{"compound": "C-type Gd2O3", "method": "r2SCAN", "shear modulus μ [GPa]": 59, "Young's modulus of elasticity [GPa]": 155, "measured": "shear modulus = 55 GPa (cubic, 293 K), Young's modulus = 124 GPa (cubic)"}
{"compound": "IrAsSe", "space_group": "Pca21", "method": "G0W0 with spin-orbit coupling", "computed band gap [eV]": 1.71}
{"compound": "B3As2P", "space_group": "Cmc2_1", "system": "H_i defect", "method": "the study of a defect (r2SCAN, against HSE06's band edges)", "defect formation energy at mid-gap under the most favorable growth conditions [eV]": 2.87}
{"compound": "EuAg7ZnIn7Te12Se4", "space_group": "P1", "method": "r2SCANh", "largest local moment [μB]": 6.89, "spontaneous magnetization [T]": 0.08}